Ti5Si3 deposition via 5 TiI4(g) + 32 SiHCl3(g) → Ti5Si3(s) + 9 SiCl4(g) + 20 SiCl3I(g) + 16 H2(g) by rev-vdW-DF2 (remark: this method missed its lab check, putting depositions too far uphill) -> electronic reaction energy 4.63 eV, reaction free energy with each gas at 1 bar (200 °C) 1.50 eV, reaction free energy with each gas at 1 bar (300 °C) 0.98 eV, reaction free energy with each gas at 1 bar (400 °C) 0.44 eV